Simulation summary

At the PBEsol level, antifluorite Na2S (Fm-3m) (+2% biaxial strain in the (001) plane, other dimensions held) shows an E(ε) − E(0) of 3.429 meV/atom and a mean in-plane stress σ_∥ (positive = tensile) of 1.337 GPa. At the optB88-vdW level, rhombohedral carbon (R-3m) (-4.5% biaxial strain parallel to (0001)) shows an E(ε) − E(0) of 152.6 meV/atom and a mean in-plane stress σ_∥ (positive = tensile) of -67.34 GPa. At the SevenNet-l3i5 (machine-learned potential) level, α-germanium telluride (uniaxial [1-100] strain of -3%, laterally clamped) shows an E(ε) − E(0) of 5.949 meV/atom and a uniaxial stress (+ tensile, − compressive) of -2.308 GPa. At the Stillinger-Weber (force field) level, zinc blende ZnS (+2% biaxial strain parallel to (001)) shows an E(ε) − E(0) of 4.011 meV/atom and a mean in-plane stress σ_∥ (positive = tensile) of 1.650 GPa.